Simulation summary

PBEsol at r²SCAN's lattice predicts that N on O's site next to N on O's site in monoclinic ZrO2 in P21/c (charge +1, at a 3-fold site of O, C1 symmetry) has a nitrogen–nitrogen bond distance in the defect centre of 1.341 Å.
r²SCAN+rVV10//rev-vdW-DF2 predicts that the reaction HfH(cyclo[CCHCHCHCH])(NH)Cl* → HfH(cyclo[CCHCHCHCH])Cl* + NH* on Hf/N-terminated HfN(100) (remark: the same calculation in rev-vdW-DF2 missed its lab check) has an activation energy (Ea) relative to the adsorbed reactant state of 1.72 eV.
HSE06 hybrid DFT predicts that O_i near the SiO₂/Al₀.₂₅Ga₀.₇₅N interfaces (polar faces of Al₀.₂₅Ga₀.₇₅N) (5.1 Å into the Al0.25Ga0.75N from interface 2, the N face, (000-1), of Al0.25Ga0.75N against SiO2, bonded to 2 Al + 2 Ga at charge +2, bonded to 3 Al at charge -2) (remark: one site in one model; this method missed its lab check) has an isotropic 14N hyperfine splitting constant of the atom bearing the most spin density, in the -1 charge state of 31.6 MHz.
HSE06 ΔSCF on r²SCAN geometries gives a complex of N replacing O and Al replacing Y in C-type yttria (charge -1, on the Y site with 6 O at 2.25 to 2.33 Å, atom: Y with 5 O at 2.16 to 2.44 Å and 1 N at 2.38 Å, 2.4 Å from the defect) (remark: such values missed their lab check, which had only other elements) an Y 3d binding energy shift with respect to the corresponding site in the pristine bulk of -0.77 eV and a ΔEB(Y 3d) relative to the perfect-crystal Y site average of -0.80 eV.
r²SCAN with HSE06 band edges gives Co replacing Dy in cubic dysprosia (site 8a, first shell 6 × O at 2.28 Å on average, μi = μi(elemental)) (remark: the guest's 4f shell is frozen; not checked against measurements) a defect formation energy with EF halfway between the VBM and CBM of 7.68 eV and a preferred defect charge q with the electron chemical potential at mid-gap of -1 e.
r²SCAN+rVV10 gives the hydroxylated (0001) face of hexagonal-phase La₂O₃ in a rearranged configuration with OH, after adsorbing 3.3 molecules of HCl per square nanometer (cell area 1.20 nm²) (remark: a rebuilt layer, which a real surface needn't reach) a LUMO level of the upper half of the slab relative to vacuum of -1.92 eV.
DD-PBE0 on HSE06 geometries predicts that a complex of Sr replacing Hf and F replacing O in ordered Hf₀.₅Zr₀.₅O₂ in Pc, monoclinic (polar orthorhombic phase, Hf and Zr in alternate (001) planes, charge 0, spin 1/2, on the O site with 2 Hf and 1 Zr at a mean 2.11 Å, about C1 symmetry, nucleus: Hf with 7 O at 2.09 to 2.19 Å, 2.12 Å from the atom with the most spin) (remark: this charge is never the stable one; the defect's images may have set the spin's place) has a net spin within the atom's Voronoi cell of -0.006 electrons.
DD-PBE0 on r²SCAN geometries predicts that an added Ti atom in a-Si₃N₄ (averaged over the lowest-energy site in each cell) (remark: not checked against measurements; a learned potential made the glass; the guest binds to a flaw of the glass in some cells; charge or spin leaves the guest in some cells; this method may prefer other sites) has an E(3+/2+) - E_VBM of 2.06 eV and an E(2+/+) - E_VBM of 2.08 eV.
transition-state theory on r²SCAN+rVV10 gives the reaction ZnEt* → Zn* + Et* (further dissociation; following ZnEt2 → ZnEt* + Et*; the grafted Zn is bonded to three Rh of the surface) on unpassivated Rh(111) surface (surface supercell of 0.99 nm²) (remark: not checked against measurements; r2SCAN+rVV10's magnetism here may be an artefact) a lg(k/s⁻¹) at 100 °C of 7.2, a lg(k/s⁻¹) at 200 °C of 8.1, a lg(k/s⁻¹) at 300 °C of 8.6 and a lg(k/s⁻¹) at 400 °C of 9.1.
r2SCAN meta-GGA predicts that a Ga atom (bonded to 5 O; 3.41 Å from the defect) at an O vacancy (charge +2; the missing O was bonded to 3 Ga; nearest metals Ga at 1.6 Å, Ga at 2.1 Å, Ga at 2.2 Å, Ga at 3.1 Å and Ga at 3.3 Å) in Ga₂O₃ in the amorphous state (remark: not checked against measurements; a learned potential made the glass; includes a lasting rearrangement of the glass; without the cell's charged background, about 0.2 eV higher per unit of positive charge; with the core hole its sign may differ) has a Ga 1s binding energy shift without final-state effects, relative to the Ga average in the defect-free film of -0.06 eV and a defect-induced initial-state shift in the Ga 1s binding energy of the same atom of -0.20 eV.
r2SCAN meta-GGA gives an O atom (bonded to 1 In, 1 Ga and 2 Zn; 3.43 Å from the defect) at an O vacancy (charge +2; the missing O was bonded to 1 In, 1 Ga and 1 Zn; nearest metals Zn at 2.4 Å, Ga at 2.8 Å, In at 2.9 Å, Ga at 3.1 Å and Ga at 3.2 Å) in amorphous In-Ga-Zn oxide (In:Ga:Zn = 1:2:1) (remark: not checked against measurements; a learned potential made the glass; without the cell's charged background, about 0.2 eV higher per unit of positive charge; with the core hole its sign may differ) an O 1s binding energy shift without final-state effects, relative to the O average in the defect-free film of 0.34 eV and a defect-induced initial-state shift in the O 1s binding energy of the same atom of 0.21 eV.
HSE06-D3(BJ)//r²SCAN+rVV10 predicts that the etch step (*Ge)SiI3 + HF(g) → *GeH + SiI3F(g) (HF breaking the last Si-Ge back bond) on Ge(111) surface with each topmost Ge atom bonded to one H atom (in-plane cell area of 1.25 nm²) (remark: its k-points omit Γ, so the gap may be too wide) has a calculated pre-reaction bandgap of the thin slab with surface states of 1.82 eV, a vacuum-aligned HOMO level of the starting slab of -5.10 eV, a lowest unoccupied orbital energy of the initial slab on the absolute vacuum scale of -3.28 eV, a calculated band gap of the thin slab at the transition state, including surface states of 1.62 eV, a calculated thin-slab E_gap incl. surface states after reaction and desorption of any volatile product of 1.82 eV and a highest occupied energy level of the slab relative to vacuum after the reaction step and removal of any gaseous product of -4.87 eV.
PBE0-D3(BJ)//ωB97X-D3(BJ) gives gaseous PdH(hfac) (name: (hexafluoroacetylacetonato)hydridopalladium) (remark: not checked against measurements) a vertical ionisation energy (VIE) of 9.57 eV, an adiabatic ionization energy (rearranged cation) of 7.51 eV, a VEA of 2.09 eV, an electron affinity E(optimized neutral) − E(optimized anion) of 2.53 eV and an E(neutral) − E(anion) at the anion's equilibrium geometry of 3.17 eV.
r²SCAN+rVV10 predicts that the band of the Si-O stretch of OH bonded to Si (mixed with the bend of OH bonded to Si; motion of the slab's own bonds; 6 modes per cell) at the reacting site before the step O-H* + HfCp(NMe2)3 → O-Hf(C5H5)(NMe2)2* + HNMe2 on Q³ α-cristobalite SiO₂(101) surface (4.9 SiOH nm⁻²) (simulation cell of 1.6 nm²) has an average length of the stretching bonds of 1.630 Å, a bond-parallel Cartesian force constant k∥ between the two bonded atoms of 26.3 eV/Å² and a share of the assigned vibration in the band of 54 %.
RPBE on r²SCAN+rVV10 geometries gives a polar Pca2_1 Hf₀.₅Zr₀.₅O₂(111) slab between the (0001) faces of two ruthenium electrodes shorted together (6 cation planes thick, ordered alloy, hcp Ru strained to fit the film, abrupt single-domain model, polarization counted from cubic fluorite, with Zn in place of all the outermost cations and 1 O removed for each outermost cation at its top interface, at the bottom electrode) (remark: the same calculation in r2SCAN+rVV10 missed its lab check; includes any change in the interface's bonding) a ferroelectric modulation of the electron barrier height (polarisation away from minus towards the electrode) of -0.11 eV.
TASK predicts that substitutional Ga on the Al site near the interface of Al₂O₃ on cation-terminated In₀.₅Ga₀.₅As(001) (3.3 Å into the amorphous Al2O3 from interface 2, the lower cation-terminated (001) face of In0.5Ga0.5As against Al2O3, at a site bonded to 5 O) (remark: one site in one model; shallow levels aren't counted; includes a wider rearrangement of the stack) has a q (E_VBM ≤ EF ≤ E_CBM, In₀.₅Ga₀.₅As) of 0.00 e.